Simulation summary

Formula, Space group, Method, Result
ScZr₁₂Zn₃, P4/mmm, r2SCAN, Zr–Zr nearest-neighbor distance 3.05 Å; nearest-neighbour Zr–Zn distance 3.06 Å; nearest-neighbour Sc–Zr distance 3.11 Å
Pd3Pt2Zn, Cmmm, r2SCAN, nearest-neighbour Pd–Zn distance 2.70 Å; nearest-neighbour Pd–Pt distance 2.73 Å
TlAgHg₂Cl₆, C2/c, r2SCAN+rVV10, nearest-neighbour Hg–Cl distance 2.35 Å; nearest-neighbour Ag–Cl distance 2.61 Å; nearest-neighbour Tl–Cl distance 3.22 Å
Sr₁₁Ge₄N₆, P4/nbm, r2SCAN, nearest-neighbour Ge–N distance 1.84 Å; nearest-neighbour Sr–N distance 2.43 Å; nearest-neighbour Sr–Ge distance 3.20 Å
Ca₅P₄, Cmce, r2SCAN, P–P nearest-neighbor distance 2.28 Å; nearest-neighbour Ca–P distance 2.87 Å
CaCu₄Au, F4̄3m, r2SCAN, Cu–Cu nearest-neighbor distance 2.49 Å; nearest-neighbour Cu–Au distance 2.93 Å; nearest-neighbour Ca–Cu distance 2.94 Å
Ce₂HfNbN₅, Cmc2₁, r2SCAN, nearest-neighbour Nb–N distance 1.92 Å; nearest-neighbour Hf–N distance 2.13 Å; nearest-neighbour Ce–N distance 2.32 Å
Zr₅Ru₆Sb, Immm, r2SCAN, nearest-neighbour Zr–Ru distance 2.78 Å; nearest-neighbour Ru–Sb distance 2.81 Å
MgP, P4₂/mnm, r2SCAN, P–P nearest-neighbor distance 2.23 Å; nearest-neighbour Mg–P distance 2.58 Å
Ba₅In₃Ga₂Sn, P6̄m2, r2SCAN, nearest-neighbour In–Ga distance 2.85 Å; nearest-neighbour Ba–Ga distance 3.47 Å; nearest-neighbour Ba–Sn distance 3.59 Å
3R-CaSi2, R-3m, r2SCAN, Si–Si nearest-neighbor distance 2.41 Å; nearest-neighbour Ca–Si distance 3.09 Å
Y-cesium tin iodide, -, r2SCAN+rVV10, nearest-neighbour Sn–I distance 2.99 Å; nearest-neighbour Cs–I distance 3.87 Å